DFT results

A (0 0 1)-oriented surface of LaSe2 (lanthanum diselenide) [P21/c] (8.4 Å thick) was studied in r²SCAN, where its avg. NN distance rNN equals 2.737 angstrom, its geometric slab thickness excluding atomic radii equals 6.754 angstrom and its shortest interatomic contact equals 2.443 angstrom.

Within GGA-PBEsol, a (100) film of YMnSiN (about 7 Å thick (on the ordered crystal's own axes), with Fe for the outermost Mn) is found to have an avg. NN distance rNN of 2.026 angstrom, a thickness d from the bottommost to the topmost atom of 5.824 angstrom and a nearest-neighbour separation between a substitutional atom and the host film of 2.296 angstrom.

Within r²SCAN, a (10-10)-oriented TiAl2 surface [P63/mmc] (13.2 Å thick) is found to have an avg. NN distance rNN of 2.637 angstrom, a geometric slab thickness excluding atomic radii of 12.36 angstrom and a shortest interatomic contact of 2.410 angstrom.

a (0 0 1)-oriented WCr2 surface [I4/mmm] (13.2 Å thick) was studied in GGA-PBEsol, where its avg. NN distance rNN equals 2.512 angstrom, its geometric slab thickness excluding atomic radii equals 11.67 angstrom and its shortest interatomic contact equals 2.492 angstrom.

The (110) surface of TiPtO4 [I41md] (13.8 Å film) was studied in r²SCAN, where its avg. NN distance rNN equals 1.900 angstrom, its geometric slab thickness excluding atomic radii equals 13.36 angstrom and its shortest interatomic contact equals 1.792 angstrom.

a (1 0 1)-oriented La2Y4Sn3O2 surface [I4/mmm] (9.1 Å thick) was studied in r²SCAN, where its avg. NN distance rNN equals 2.608 angstrom, its geometric slab thickness excluding atomic radii equals 8.466 angstrom and its shortest interatomic contact equals 2.322 angstrom.

a (1 0 0)-oriented Ta4MoC4 surface [I4/m] (13.8 Å thick) was studied in r²SCAN, where its avg. NN distance rNN equals 2.110 angstrom, its geometric slab thickness excluding atomic radii equals 13.28 angstrom and its shortest interatomic contact equals 1.992 angstrom.

A slab cut parallel to the (001) plane of Ta2W (thickness ~10 Å, V replacing the outermost Ta atoms) was studied in GGA-PBEsol, where its avg. NN distance rNN equals 2.674 angstrom, its thickness d from the bottommost to the topmost atom equals 7.526 angstrom and its nearest-neighbour separation between a substitutional atom and the host film equals 2.616 angstrom.

Within r²SCAN, a (1 1 0)-oriented RhPt4Al5 surface [P4/m] (4.8 Å thick) is found to have an avg. NN distance rNN of 2.491 angstrom, a geometric slab thickness excluding atomic radii of 3.445 angstrom and a shortest interatomic contact of 2.466 angstrom.

Within r²SCAN, a (10-10)-oriented Zr6CuAs2 surface [P-62m] (6.4 Å thick) is found to have an avg. NN distance rNN of 2.717 angstrom, a geometric slab thickness excluding atomic radii of 4.768 angstrom and a shortest interatomic contact of 2.642 angstrom.

Within GGA-PBEsol, a (1 1 0)-oriented Y2Sc3 surface [I4/mmm] (4.8 Å thick) is found to have an avg. NN distance rNN of 3.064 angstrom, a geometric slab thickness excluding atomic radii of 2.341 angstrom and a shortest interatomic contact of 2.980 angstrom.

Within GGA-PBEsol, a (10-10)-oriented Sr6ZnBi2 surface [P-62m] (7.6 Å thick) is found to have an avg. NN distance rNN of 3.298 angstrom, a geometric slab thickness excluding atomic radii of 6.303 angstrom and a shortest interatomic contact of 3.252 angstrom.

Within r²SCAN, a (0 0 1)-oriented Pt5Ni4 surface [C2/m] (15.1 Å thick) is found to have an avg. NN distance rNN of 2.554 angstrom, a geometric slab thickness excluding atomic radii of 13.91 angstrom and a shortest interatomic contact of 2.401 angstrom.

Within HSE, a (0 0 1)-oriented surface of SrPO3F (strontium monofluorophosphate) [P21/c] (3.4 Å thick) is found to have an avg. NN distance rNN of 1.671 angstrom, a geometric slab thickness excluding atomic radii of 2.328 angstrom and a shortest interatomic contact of 1.493 angstrom.

a (0 1 0)-oriented NbW3Mo2 surface [Imma] (9.5 Å thick) was studied in r²SCAN, where its avg. NN distance rNN equals 2.596 angstrom, its geometric slab thickness excluding atomic radii equals 7.798 angstrom and its shortest interatomic contact equals 2.501 angstrom.

The (10-10) surface of CuPd6AuSn4 [P-3m1] (11.7 Å film) was studied in r²SCAN, where its avg. NN distance rNN equals 2.659 angstrom, its geometric slab thickness excluding atomic radii equals 10.77 angstrom and its shortest interatomic contact equals 2.549 angstrom.

An isolated sheet of Sb2SSe2 [R-3m] (N = 2 layers) was studied in HSE06+D3, where its avg. NN distance rNN equals 2.787 angstrom, its thickness d from the bottommost to the topmost atom equals 16.23 angstrom and its mean interlayer distance equals 9.616 angstrom.

a (11-20)-oriented Pt2Ag surface [P-3m1] (12.4 Å thick) was studied in r²SCAN, where its avg. NN distance rNN equals 2.701 angstrom, its geometric slab thickness excluding atomic radii equals 11.41 angstrom and its shortest interatomic contact equals 2.640 angstrom.

a (1 0 1)-oriented La6Sn3O2 surface [I4/mmm] (9.5 Å thick) was studied in r²SCAN, where its avg. NN distance rNN equals 2.692 angstrom, its geometric slab thickness excluding atomic radii equals 8.806 angstrom and its shortest interatomic contact equals 2.369 angstrom.

a (1 1 0)-oriented Ba3LaAg4 surface [P4/mmm] (5.6 Å thick) was studied in r²SCAN, where its avg. NN distance rNN equals 3.148 angstrom, its geometric slab thickness excluding atomic radii equals 3.288 angstrom and its shortest interatomic contact equals 2.970 angstrom.

The (11-20) surface of MgYPt2Si2 [P-3m1] (10.5 Å film) was studied in r²SCAN, where its avg. NN distance rNN equals 2.554 angstrom, its geometric slab thickness excluding atomic radii equals 8.886 angstrom and its shortest interatomic contact equals 2.362 angstrom.

Within r²SCAN+rVV10, a sheet of WSnS2Te2 [Cm] (3 layers) is found to have an avg. NN distance rNN of 2.549 angstrom, a thickness d from the bottommost to the topmost atom of 16.36 angstrom and a mean interlayer distance of 6.445 angstrom.

a (10-10)-oriented CaZnGe surface [P-62m] (17.9 Å thick) was studied in r²SCAN, where its avg. NN distance rNN equals 2.744 angstrom, its geometric slab thickness excluding atomic radii equals 17.30 angstrom and its shortest interatomic contact equals 2.564 angstrom.

Within r²SCAN, a (1 0 0)-oriented Hf3CSb surface [Cmcm] (3.5 Å thick) is found to have an avg. NN distance rNN of 2.295 angstrom, a geometric slab thickness excluding atomic radii of 2.472 angstrom and a shortest interatomic contact of 2.072 angstrom.

Within GGA-PBEsol, a (1 0 0)-oriented UCuPO surface [P4/nmm] (3.7 Å thick) is found to have an avg. NN distance rNN of 2.240 angstrom, a geometric slab thickness excluding atomic radii of 2.245 angstrom and a shortest interatomic contact of 2.213 angstrom.

Within r²SCAN, a (1 1 0)-oriented VIr3In2 surface [P4/mmm] (8.2 Å thick) is found to have an avg. NN distance rNN of 2.620 angstrom, a geometric slab thickness excluding atomic radii of 7.032 angstrom and a shortest interatomic contact of 2.431 angstrom.

The (100) surface of Na2MgSnSe4 [I-4] (6.9 Å film) was studied in GGA-PBEsol, where its avg. NN distance rNN equals 2.629 angstrom, its geometric slab thickness excluding atomic radii equals 6.325 angstrom and its shortest interatomic contact equals 2.465 angstrom.

A slab cut parallel to the (111) plane of Rh3Ga (thickness ~13 Å, Al replacing the outermost Ga atoms) was studied in GGA-PBEsol, where its avg. NN distance rNN equals 2.637 angstrom, its thickness d from the bottommost to the topmost atom equals 10.83 angstrom and its nearest-neighbour separation between a substitutional atom and the host film equals 2.620 angstrom.

Within r²SCAN, a (1 1 0)-oriented NbPtSi surface [Pnma] (9.8 Å thick) is found to have an avg. NN distance rNN of 2.459 angstrom, a geometric slab thickness excluding atomic radii of 9.007 angstrom and a shortest interatomic contact of 2.331 angstrom.

Within r²SCAN, a (0 0 1)-oriented RaAg2SiSe4 surface [I222] (12.5 Å thick) is found to have an avg. NN distance rNN of 2.504 angstrom, a geometric slab thickness excluding atomic radii of 11.16 angstrom and a shortest interatomic contact of 2.282 angstrom.

The (010) surface of SrLaAu3 [Cmcm] (14.3 Å film) was studied in r²SCAN, where its avg. NN distance rNN equals 2.960 angstrom, its geometric slab thickness excluding atomic radii equals 11.54 angstrom and its shortest interatomic contact equals 2.734 angstrom.

a (11-20)-oriented Pb3SnO6 surface [R-3] (8.9 Å thick) was studied in HSE, where its avg. NN distance rNN equals 2.082 angstrom, its geometric slab thickness excluding atomic radii equals 8.126 angstrom and its shortest interatomic contact equals 1.958 angstrom.